Calculated properties

La<sub>4</sub>Au<sub>3</sub>Ag in Pm, Cd-for-Ag substitution, 1 out of 4 by HSE06 → N(E) within ~0.4 eV of E<sub>F</sub> 0.699 states/eV per atom
YCoAl<sub>5</sub> in P4/mmm by PBEsol → N(E) within ~0.4 eV of E<sub>F</sub> 0.308 states/eV per atom, modulus of rigidity (Hill average) 75.37 GPa, E<sub>Hill</sub> 180.5 GPa, elastic stiffness coefficient c<sub>11</sub> 209.5 GPa, elastic stiffness coefficient c<sub>12</sub> 43.31 GPa, elastic stiffness coefficient c<sub>13</sub> 43.88 GPa
AcScO3 in Imma, Zr substituting for Ac, 1 in 8 by HISS (remark: doubtful: differences from other cells or methods may come from unequal k-meshes, smearings or other settings) → largest local spin magnetic moment μ<sub>spin</sub> 0.511 μ_B
FeCo<sub>5</sub>Al<sub>6</sub> in Cmmm, neutral Fe on the Al site (next to 6 Co and 2 Fe), periodic cell with 36 atoms by PBEsol → N(E) within ~0.4 eV of E<sub>F</sub> 0.467 states/eV per atom, spin polarisation near the Fermi level 5.69 %, total magnetization of the cell 4.357 μ_B, largest local spin magnetic moment μ<sub>spin</sub> 2.659 μ_B
SnPt<sub>2</sub>O<sub>6</sub>, two-dimensional crystal by PBEsol → EA 5.13 eV
NiAuSnSb, (11-20) film, about 10 Å thick (on the ordered crystal's own axes) by HSE06 → N(E) within ~0.2 eV of E<sub>F</sub> 0.377 states/eV per atom
YCuIn5 in P4/mmm, neutral In-on-Cu antisite, 28-atom cell, from the pure elements by PBEsol → defect formation enthalpy ΔH<sub>f</sub> 1.03 eV
Ag<sub>2</sub>HgSnS<sub>2</sub>Se<sub>2</sub> in Fmm2, Bi-for-Sn substitution, 1 out of 4 by N12 → calculated energy separation between the highest filled and lowest empty states 0.000 eV
Sc<sub>2</sub>MnGe<sub>2</sub> in P4/mbm, (100) surface plane, film thickness 13.0 Å by PBEsol+DMFT (remark: not the ground state) → largest persistent d-electron local moment in the paramagnet 3.669 μ_B, highest instantaneous on-site magnetic moment of the d electrons 3.782 μ_B
In<sub>4</sub>AlN<sub>3</sub>P<sub>2</sub> in R3m by HSE06 (remark: doubtful: it includes the strain energy of another functional's geometry) → ΔH<sub>f</sub> -0.06 eV per atom
MgPb<sub>2</sub>SnTe<sub>4</sub> in P2/m, neutral vacancy on the Pb sublattice (site 2 of 2), 32-atom cell, chemical potentials of the pure elements by PET-MAD-S 1.6 (machine-learned potential) → defect formation enthalpy ΔH<sub>f</sub> 0.74 eV
ordered Ba<sub>0.25</sub>Sr<sub>0.75</sub>O in Pm-3m, P-for-O substitution (next to 6 Sr), 1 out of 16 by PBEsol → total magnetization of the cell 1 μ_B
ZrIr<sub>2</sub>In in I4/mmm, (100) surface plane, film thickness 8.6 Å by r2SCAN+D3(BJ)-ATM → surface energy 2.25 J/m^2
SrSiO3 in Pm-3m by HISS → calculated width of the largest electronic gap close to E<sub>F</sub> 5.949 eV, calculated energy separation between the highest filled and lowest empty states 5.949 eV
Na<sub>4</sub>MoN<sub>2</sub>O<sub>2</sub> in P-1, neutral vacancy on the Mo sublattice, periodic cell with 36 atoms by HSE06 → maximum host-atom displacement 2.374 angstrom
ThAu<sub>2</sub>In, (110)-cut slab, roughly 12 Å in thickness, outermost Au sites occupied by Ag by HSE06 → N(E) within ~0.2 eV of E<sub>F</sub> 0.393 states/eV per atom